DFT results

| Compound | Symmetry | Case | Theory | Remark | Result |
|---|---|---|---|---|---|
| reaction Ir(CH2CHCH2)3(g) + 51/4 O2(g) → Ir(s) + 9 CO2(g) + 15/2 H2O(g) | - | - | r2SCAN+rVV10//rev-vdW-DF2 | this method missed its lab check, putting depositions too far uphill | reaction energy (electronic) -54.25 eV; Gibbs free energy change at 200 °C for gaseous reactants and products each at 1 bar -55.50 eV; Gibbs free energy change at 300 °C for gaseous reactants and products each at 1 bar -55.83 eV; Gibbs free energy change at 400 °C for gaseous reactants and products each at 1 bar -56.17 eV |
| Fe | Im-3m | interstitial N, ferromagnetic, under 1 bar of N2, if no compound forms | r2SCAN on rescaled RPBE geometries | the same calculation in RPBE missed its lab check on heats of solution; this functional tends to overestimate metals' moments; beyond the dilute limit, so only a formal value | base-10 logarithm of the solid solubility of nitrogen at 100 °C in atoms per matrix atom 0.3; base-10 logarithm of the solid solubility of nitrogen at 400 °C in atoms per matrix atom -1.6 |
| gas-phase ion-pair formation e⁻ + SnMe3(NHtBu) → SnMe2(NHtBu)⁺ + CH3⁻ + e⁻ | - | - | r2SCAN-D4//ωB97X-D3(BJ) | not checked against measurements | thermochemical threshold at 0 K 8.68 eV |
| ThCr2Si2-type ScCo2Si2 | - | - | DFT (PBEsol) | not checked against measurements | ballistic conductance per unit area across the (001) plane 0.654 ×10¹⁵ S/m²; ballistic conductance per unit area across the (100) plane 0.478 ×10¹⁵ S/m²; ballistic conductance per unit area across the (110) plane 0.461 ×10¹⁵ S/m²; ballistic conductance per unit area across the (101) plane 0.504 ×10¹⁵ S/m²; ballistic conductance per unit area across the (111) plane 0.487 ×10¹⁵ S/m²; direction-averaged specific Sharvin conductance 0.541 ×10¹⁵ S/m² |
| fluorine-covered α-cristobalite SiO2(101) at 4.9 F atoms/nm² | - | etch step (*O)3SiF + CF4(g) → (*O)2SiF2 + *OCF3 (CF4 breaking the Si-O back bond), 1.63 nm² surface cell | transition-state theory on r2SCAN+rVV10 | this method missed its lab check on barriers | log10 of the rate of passage through the TS in s⁻¹ per free site from the gas-phase reactant at 1 Torr and 25 °C -51.4; log10 of the rate of passage through the TS in s⁻¹ per free site from the gas-phase reactant at 1 Torr and 250 °C -28.3; log10 of the rate of passage through the TS in s⁻¹ per free site from the gas-phase reactant at 1 Torr and 600 °C -15.8; log10 of the rate constant in s⁻¹ for reaction from the adsorbed state at 25 °C -44.9; log10 of the rate constant in s⁻¹ for reaction from the adsorbed state at 250 °C -20.6; log10 of the rate constant in s⁻¹ for reaction from the adsorbed state at 600 °C -7.6 |
| La2Sn5 | Cmmm | r2SCAN-relaxed structure, a < c < b | DFT (PBEsol) | - | (ρ₀λ)_a, constant mean free path 21.1 ×10⁻¹⁶ Ω m²; ρ₀λ product along b (constant mean free path approximation) 40.6 ×10⁻¹⁶ Ω m²; product of bulk resistivity and electron mean free path for current along c, with constant mean free path 23.0 ×10⁻¹⁶ Ω m²; ρ·λ (constant-MFP model, with ρ taken as 3/Tr σ) 26.0 ×10⁻¹⁶ Ω m² |
| Zr2Cd | I4/mmm | r2SCAN structure | r2SCAN + Boltzmann transport with a constant mean free path | not checked against measurements | Δρ⊥/ρ0 (orbital, averaged over three axes, Bλ = 100 T·nm) 1.4 %; Δρ⊥/ρ0 (orbital, averaged over three axes, Bλ = 1000 T·nm) 55 %; ordinary (orbital) longitudinal magnetoresistance averaged over three axes at a field–mean-free-path product of 100 T nm 0.74 %; ordinary (orbital) longitudinal magnetoresistance averaged over three axes at a field–mean-free-path product of 1000 T nm 18 % |
| alpha-Ga2O3 | R-3c | B on Ga's site | r2SCAN with HSE06 band edges + a polaron self-interaction correction | the host's gap may be too narrow; the carriers probably lie mostly on the host's atoms | donor level (+1/0) above Ev 1.41 eV; donor ionization energy (+1/0) 3.23 eV |
| an O vacancy holding one H in amorphous In-Ga oxide (In:Ga = 1:1) | - | charge -1, with H bonded to In at 1.84 Å, In at 1.99 Å, and 2.46 Å from the nearest O | r2SCAN meta-GGA | a learned potential made the glass; this method's wavenumbers just missed their lab check | largest harmonic wavenumber of the hydrogen vibrations 1492 cm⁻¹; net Bader charge of H -0.47 e |
| Pt | Fm-3m | tensile loading in the [110] direction, uniaxial stress state | r2SCAN meta-GGA | a lower, probably false magnetic state was set aside | dilatation at 1% applied strain in tension 0.1 %; dilatation at 1.75% applied strain in tension 0.2 %; dilatation at 2.1% applied strain in tension 0.3 %; dilatation at 2.5% applied strain in tension 0.3 %; dilatation at 3% applied strain in tension 0.3 %; dilatation at 3.8% applied strain in tension 0.4 % |
| unsupported 6-cation-layer (100) slab cleaved from ferroelectric o-ZrO2 (Pca21) | - | pristine surfaces, 1×2 in-plane supercell, bulk polarization along c | r2SCAN+rVV10 | not checked against measurements | γ_surf (mean of both faces) 1.76 J m⁻²; total energy relative to the bulk m-phase (P21/c) 507.5 meV per cation; parent-crystal ΔE vs. bulk monoclinic (P21/c) 34.8 meV per cation; magnitude of the vacuum-level offset between the two faces 0.00 eV |
| free-standing (110) slab of monoclinic (P21/c) Hf0.5Zr0.5O2 with 8 cation layers | - | alternating Hf and Zr planes, +3% biaxial strain, clean surfaces | r2SCAN+rVV10 | not checked against measurements | average bond length of 2-fold coordinated surface O 1.99 Å; average net atomic charge (Bader) of surface oxygen with 2 cation neighbors -1.25 e; average bond length of 3-fold coordinated surface O 2.13 Å; average net atomic charge (Bader) of surface oxygen with 3 cation neighbors -1.32 e |